Simulation summary

* (0001) face of wurtzite-structure ZnO after hydroxylation, carrying 5.6 OH bridges per nm², surface O atom (bonded to Zn, and to C of the adsorbate; accepting an H bond from O; 0.6 Å above the adsorbate-free surface's top heavy atom) beside intact adsorbed CO, θ = 0.92 nm⁻²: r2SCAN+rVV10 (remark: the slab has an unscreened polarization field; a bond of the surface opens) length of the O–Zn bond 2.11 Å, O–C bond length to the adsorbate 1.30 Å, H···A distance as acceptor A in O–H···A 1.53 Å